Calculated properties

| Crystal | Symmetry | System | Method | Remark | Result | experimental value |
|---|---|---|---|---|---|---|
| Ba3SrSb2 | Immm | - | optB88-vdW | - | volume 43.0 Å³ per atom | - |
| Al2SbAs | P-4m2, no. 115 | (1+1) SL | GW (G0W0@PBEsol) | - | computed band gap 1.25 eV | - |
| HfSTe | - | sheet, two layers, turned 180°, Te over Te | PBE+D3(BJ) | - | lattice constant a 3.748 Å; mean distance to the nearest neighbour 2.653 Å; height between the outermost atoms 9.558 Å; spacing of the two layers' centres 6.325 Å | - |
| CoPtGeSi | P4mm, no. 99 | - | PBEsol | - | volume 13.4 Å³ per atom | - |
| RuPtNi2Si4 | Pm, no. 6 | (1+1) SL | r2SCAN | doubtful: it includes the strain energy of another functional's geometry | energy of formation -0.55 eV per atom | - |
| InGaSb2 | P3m1, no. 156 | (1+1) SL | PET-OMat-S (machine-learned potential) | - | energy of formation -0.10 eV per atom | - |
| wurtzite AlAs | P63mc | - | rev-vdW-DF2 | - | computed band gap 1.73 eV | AlAs (phase not stated): band gap = 2.24 eV (4 K) |
| MoTe2 | - | sheet | HSE06@PBE | - | computed band gap 1.51 eV | - |
| WRuIr2 | Pmm2, no. 25 | - | rSCAN | - | density of states within about 0.4 eV of the Fermi level 0.582 states/eV per atom | - |
| Na2Bi2S3Se | Imm2 | - | HSE06@PBE | - | computed band gap 1.14 eV | - |
| TaS2 | - | two-dimensional (2D) nanosheet, bilayer, 180° twist, S on top of S | r2SCAN | - | density of states within about 0.2 eV of the Fermi level 0.514 states/eV per atom | - |
| SnO2 | - | two-dimensional (2D) nanosheet, bilayer, 180° twist, O on top of O | r²SCAN+D3(BJ) | - | ionization potential 8.68 eV | - |
| MoRe3 | P-6m2 | - | MS2 | - | density of states within about 0.4 eV of the Fermi level 0.987 states/eV per atom | - |
| CdHgSe2 | P3m1, no. 156 | - | SevenNet-l3i5 (machine-learned potential) | - | energy of formation -0.41 eV per atom | - |
| Zn6SSe5 | Cm | - | r2SCAN | - | mean electron mass 0.14 electron masses | - |
| Hf4CN | P-42_1m, no. 113 | (2+2) SL | PBE | - | density of states within about 0.4 eV of the Fermi level 0.476 states/eV per atom | - |
| Sr2SeSO6 | Pm, no. 6 | (1+1) SL | MACE-MPA-0 (machine-learned potential) | - | bulk modulus 55 GPa | - |
| 2H-CuGaO2 | P6_3/mmc, no. 194 | - | PBEsol | - | energy of formation -1.41 eV per atom | - |
| In2AlAs2Sb | P3m1, no. 156 | - | PET-MAD-S 1.6 (machine-learned potential) | - | energy of formation -0.36 eV per atom | - |
| YBiO2Cl2 | P4mm, no. 99 | (1+1) SL | LDA | - | density 6.648 g/cm³; mean distance to the nearest neighbour 2.486 Å; lattice constant a 3.834 Å; lattice constant c 6.812 Å; mean distance from Y to its 4 nearest neighbours 2.251 Å; mean distance from Bi to its 4 nearest neighbours 2.264 Å | - |
| TaNbRe2 | C2/m, no. 12 | - | LAK | - | computed band gap 0.00 eV | - |
| WSiGe | P4/mmm, no. 123 | (1+1) SL | PBEsol | - | bulk modulus 217 GPa | - |
| MgI2 | - | two-dimensional (2D) nanosheet | HSE06 | - | electron affinity 2.43 eV | - |
| Cs2TlInCl6 | Fm-3m, no. 225 | (1+1) SL | PET-OMAD-S (machine-learned potential) | - | volume 33.0 Å³ per atom | - |